DFT results

Compound  Space group  Method  Remark  Formation energy from the elements [eV atom⁻¹]
Ta3S5  P1  hybrid DFT (HSE06)  -  -1.2
AgBO2  C2/c  DFT (r2SCAN)  -  -1.6
Ga4PBi2Sb  P-42m  rSCAN  -  -0.1
YSc2Pd3  P4/mmm  DFT (r2SCAN)  -  -0.9
Au2Ag3  C2/m  r2SCAN+SOC  doubtful: it includes the strain energy of another functional's geometry  -0.1
Sb2S2Te  R-3m  r2SCAN+D3(BJ)  -  -0.2
TaCo4Ga3  I4/mmm  DFT-PBEsol  -  -0.4
Pd3NiSi2Ge2  Pm  DFT-PBEsol  -  -0.5
BaSbO3  R-3  DFT (r2SCAN)  -  -2.3
K4AgCl5  I4  DFT-PBEsol  -  -1.7
Cs2NbI6  Fm-3m  vdW-DF3-opt1  -  -1.3
V3Pd6CuAg2  Cmmm  PET-MAD-S 1.6 (machine-learned potential)  -  -0.2